At the DFT-r2SCAN level, an O atom (bonded to 4 In; 3.48 Å from the defect) at interstitial H (charge -1; as a hydroxyl; nearest metals In at 2.6 Å, In at 2.8 Å, In at 2.8 Å, In at 2.8 Å and In at 2.8 Å) in a-In-Zn-O (cation ratio In:Zn = 5:1) (remark: such values missed their lab check; a learned potential made the glass; it may ionize in a larger cell; metals trap two of the electrons, and in HSE06 such forms are almost never as stable as charge +1; includes a lasting rearrangement of the glass; the sign means little, as η is near 1) shows a C_Q(¹⁷O) of -1.91 MHz and an asymmetry η_Q of the quadrupole coupling tensor of 0.94.
According to HSE06-D3(BJ)//r2SCAN+rVV10, the reaction N-Zr(NMe2)3* + N2H4 → N-Zr(NMe2)2(NHNH2)* + HNMe2 (co-reactant's ligand exchange; following N-H* + Zr(NMe2)4 → N-Zr(NMe2)3* + HNMe2; the grafted Zr is bonded to one NH and one NH2 of the surface) on β-Si3N4(0001) with 6.0 NH2 and 6.0 NH per nm² (1.50 nm² cell) (remark: r2SCAN+rVV10 missed its lab check on barriers) has an activation energy from the adsorbed state of 1.14 eV, a transition-state energy relative to the separated reactants of 0.28 eV and a reverse barrier from the adsorbed products of 0.43 eV.
At the r2SCAN on HSE06 geometries level, the Li_Ga-O_N associate in α-GaN (charge +1, spin 1, about C1 symmetry, nucleus: Ga with 4 N at 1.93 to 1.95 Å, 1.95 Å from the atom with the most spin, the highest in isotropic coupling's size of 3 such) (remark: the isotropic part lacks core polarization; in a test radical the isotropic part was over 25% off the all-electron value) shows a ⁶⁹Ga isotropic hyperfine coupling of -54.7 MHz and a b(⁶⁹Ga) (axial hf term, A∥ = a + 2b) of 1.41 MHz.
At the ωB97M-V/SMD//B3LYP-D4 with no outer waters level, the aqueous [AuBr(H2O)] complex (linearly coordinated, singlet spin state) shows an Au–Br Wiberg BO of 0.57 and a Wiberg bond index between gold and the aqua ligand of 0.24.
At the r2SCAN+rVV10//rev-vdW-DF2 level, the AlCl3 adsorbate on a NiAl(110) slab with Al/Ni termination and 3.7 preadsorbed C5H5 per nm² (surface cell area 1.64 nm²) (remark: the same calculation in rev-vdW-DF2 missed its lab check on clean surfaces; an adsorbed state may be short-lived) shows an adsorption energy E_ads (negative = bound) of -1.29 eV.
According to rev-vdW-DF2//r2SCAN+rVV10, the reaction O-SnBr3* + NH3 → O-SnBr2(NH2)* + HBr (co-reactant's ligand exchange; following O-H* + SnBr4 → O-SnBr3* + HBr; the grafted Sn is bonded to one O of the surface) on OH-terminated α-cristobalite SiO2(101) with 4.9 OH nm⁻² as single silanols (1.63 nm² supercell) (remark: not checked against measurements) has a ΔE_ads of the pre-reaction complex (negative when bound) of -1.14 eV, a reaction energy from separated reactants to separated products of 0.69 eV, a ΔE from infinitely separated reactants to infinitely separated products for the best of the sites tested of 0.64 eV, a ΔE_rxn from separated reactants to products still adsorbed on the surface of 0.23 eV and a desorption energy of the gas-phase product of 0.46 eV.
At the rev-vdW-DF2 level, loss of one H from SiH2OC(CF3)(CHC(CF3)(O))* to form SiHOC(CF3)(CHC(CF3)(O))* and H* on iridium (100) (remark: not checked against measurements) shows a reaction energy with each species adsorbed separately of -1.22 eV.
According to transition-state theory with Eckart tunneling on PBE0-D3(BJ)//ωB97X-D3(BJ), the gas-phase abstraction SiH(N(CH3)2)3 + O → SiH(N(CH2)(CH3))(N(CH3)2)2 + OH (remark: overstated, as the saddle lies below the reactants) has a log₁₀ of the second-order rate constant (cm³ molecule⁻¹ s⁻¹) in the infinite-pressure limit at 100 °C of -9.5, a log₁₀ of the second-order rate constant (cm³ molecule⁻¹ s⁻¹) in the infinite-pressure limit at 200 °C of -9.8, a log₁₀ of the second-order rate constant (cm³ molecule⁻¹ s⁻¹) in the infinite-pressure limit at 300 °C of -10.0 and a log₁₀ of the second-order rate constant (cm³ molecule⁻¹ s⁻¹) in the infinite-pressure limit at 400 °C of -10.2.